crystal & space group & case & theory & remark & result \\
\hline
1L-CdI₂/1L-CdPSe₃ & - & - & r2SCAN+rVV10 with HSE06 band edges & - & conduction band offset ΔEc (positive if lower in CdPSe₃) 0.301 eV \\
cubic Laves phase MgCu₂(111) covered by face-centered cubic Au(111) & - & - & r2SCAN+rVV10 & - & ideal work of separation (W_sep) 3.08 J m-2; smallest cross-interface atomic separation 2.67 Å; contact potential difference Φ(Au) − Φ(MgCu₂) 0.854 eV \\
Fm-3m TiN(100) on I-4 ZnGa2Te4(100) & - & - & r2SCAN+rVV10 with HSE06 band edges & this method failed a lab check: a barrier's change between two metals on one substrate & electron injection barrier 1.47 eV; hole injection barrier 0.0726 eV \\
Cmc21 SrBi2Ta2O9(100) on Fm-3m CaO(100) & - & - & r2SCAN+rVV10 with HSE06 band edges & - & valence band offset ΔEv (positive if lower in CaO) -0.150 eV; conduction band offset ΔEc (positive if lower in CaO) -1.73 eV \\
SiGe (Ge fraction 0.46875)/Ge heterostructure, (001) orientation, at the in-plane lattice constant of Si₀.₇₅Ge₀.₂₅ & - & - & HSE06 + spin-orbit coupling & - & conduction band offset ΔEc (positive if lower in Si₀.₅₃₁₂₅Ge₀.₄₆₈₇₅) 0.227 eV; valence band offset ΔEv (positive if lower in Ge) -0.564 eV; calculated Eg(Si₀.₅₃₁₂₅Ge₀.₄₆₈₇₅) 0.920 eV; calculated Eg(Ge) 0.583 eV \\
tetragonal SnO₂(100) covered by wurtzite-stannite Cu₂HgSiS₄(110) & - & - & r2SCAN+rVV10 & - & ideal work of separation (W_sep) 0.394 J m-2; smallest cross-interface atomic separation 2.16 Å; interface dipole -1.03 eV \\
ZrPtGa & P-62c & (10-11) surface & r2SCAN meta-GGA & - & surface energy γ 1.85 J m-2 \\
orthorhombic BaPd(010)/tetragonal Ga₂AsP(100) [zincblende (110)] interface, fit 2 & - & - & r2SCAN+rVV10 with HSE06 band edges & this method failed a lab check: a barrier's change between two metals on one substrate & electron injection barrier 0.855 eV; hole injection barrier 0.905 eV \\
P2/c InNbO4(010) on F-43m BeSe(110) & - & - & r2SCAN+rVV10 with HSE06 band edges & - & valence band offset ΔEv (positive if lower in BeSe) -2.82 eV; conduction band offset ΔEc (positive if lower in BeSe) -1.28 eV \\
monoclinic PbTi₃O₇(001)/rhombohedral RbTmS₂(0001) interface & - & - & r2SCAN+rVV10 with HSE06 band edges & 4f levels left out & valence band offset ΔEv (positive if lower in RbTmS₂) 0.506 eV; conduction band offset ΔEc (positive if lower in RbTmS₂) 0.610 eV \\
tetragonal Ba₃SiO₅(001) covered by body-centered cubic Mo(100) & - & - & r2SCAN+rVV10 & this method failed a lab check: work of separation & ideal work of separation (W_sep) 1.41 J m-2 \\
In₂CaP₂ & P6₃/mmc & - & r2SCAN+rVV10 & - & enthalpy of formation -0.77 eV atom⁻¹ \\
tetragonal Cu₂ZnGeSe₄(001) covered by cubic LuPd(100) & - & - & r2SCAN+rVV10 & - & smallest cross-interface atomic separation 2.63 Å; interface dipole -1.31 eV \\
Mg₃Se₂S & Cmc2₁ & - & derived from HSE06 and from an estimate of the branch point (r2SCAN) & - & shifted BPE referenced to the bottom of the conduction band -1.474 eV \\
Rh(001)–scheelite-type BaWO₄(101) interface & - & - & r2SCAN+rVV10 with HSE06 band edges & - & electron injection barrier 2.58 eV \\
1L-Mo₀.₇₅W₀.₂₅S₂/1L-In2Se3-tet & - & - & r2SCAN+rVV10 & - & binding energy per unit area 14.7 meV/Å²; interlayer separation 3.46 Å; interface dipole 0.0292 eV \\
tetragonal BaAl₂Te₄(100)/tetragonal CuInSe₂(101) interface & - & - & r2SCAN+rVV10 with HSE06 band edges & - & valence band offset ΔEv (positive if lower in CuInSe₂) -0.591 eV; conduction band offset ΔEc (positive if lower in CuInSe₂) 0.679 eV \\
rhombohedral Al₂O₃(01-12) covered by trirutile-type MgTa₂O₆(101) & - & - & r2SCAN+rVV10 & - & ideal work of separation (W_sep) 1.65 J m-2; smallest cross-interface atomic separation 1.76 Å; interface dipole 1.33 eV \\
orthorhombic BaB₂Se₆(001) covered by triclinic Ca₂V₂O₇(001) & - & - & r2SCAN+rVV10 & - & ideal work of separation (W_sep) 0.394 J m-2; smallest cross-interface atomic separation 2.71 Å; interface dipole -0.900 eV \\
1L-CaI₂/1L-PtSSe & - & - & r2SCAN+rVV10 with HSE06 band edges & this method failed a lab check: barrier for holes & valence band offset ΔEv (positive if lower in CaI₂) 1.10 eV \\
monoclinic Zn₂V₂O₇(110) covered by WC-type ZrTe(10-11) & - & - & r2SCAN+rVV10 & - & smallest cross-interface atomic separation 1.97 Å; interface dipole -1.83 eV \\
1L-HfSe₂/1L-CdPSe₃ & - & - & HSE06 with r2SCAN's spin-orbit shift & - & calculated Eg(CdPSe₃) 2.37 eV; calculated Eg(HfSe₂) 1.13 eV \\
CuAu-type NbIr(110) covered by cubic Ca(100) & - & - & r2SCAN+rVV10 & - & ideal work of separation (W_sep) 2.35 J m-2; smallest cross-interface atomic separation 2.77 Å; contact potential difference Φ(Ca) − Φ(NbIr) -1.82 eV \\
P63/mmc MoTe2(0001) on R3m InSe(0001) & - & - & r2SCAN+rVV10 & - & ideal work of separation (W_sep) 0.249 J m-2; smallest cross-interface atomic separation 3.73 Å; interface dipole -0.0845 eV \\